First-principles data

Calculations on MnZnSe2 (space group P-6m2) with MACE-MPA-0 (machine-learned potential) yield a lowest optical phonon at the zone centre (negative if imaginary) of -101.3 cm⁻¹.

With PBEsol, we obtain for ordered W₀.₈Mo₀.₂ (space group No. 166) (+2% biaxial strain in the (0001) plane, other dimensions held) a lowest optical phonon at the zone centre (negative if imaginary) of 154.1 cm⁻¹.

With PET-OMat-S (machine-learned potential), we obtain for B2 LiHg (-1.5% uniaxial strain along [110]) a lowest optical phonon at the zone centre (negative if imaginary) of 239.2 cm⁻¹.

Calculations on B3 Co4 (space group No. 15) with PET-OMat-S (machine-learned potential) yield a lowest optical phonon at the zone centre (negative if imaginary) of 111.0 cm⁻¹.